When Pt on Si's site in 3C-SiC (space group F-43m) (3C polytype, charge +1, spin 1/2, about C1 symmetry, nucleus: Si with 4 C at 1.88 Å, 3.15 Å from the atom with the most spin) is calculated with PBEsol on HSE06 geometries (remark: the isotropic part lacks core polarization), the isotropic ²⁹Si hyperfine coupling a is -8.02 MHz and the axial ²⁹Si hyperfine coupling b (A∥ = a + 2b) is -1.02 MHz.

When the gallium–gold complex (Ga_Si–Au_Si) in elemental silicon (Si) (charge -1, spin 1/2, about Cs symmetry, nucleus: Si with 4 Si at 2.35 to 2.37 Å, 2.36 Å from the atom with the most spin, mean of 2 alike) is calculated with r2SCAN on HSE06 geometries (remark: the isotropic part lacks core polarization), the isotropic ²⁹Si hyperfine coupling a is -18.7 MHz and the axial ²⁹Si hyperfine coupling b (A∥ = a + 2b) is -3.52 MHz.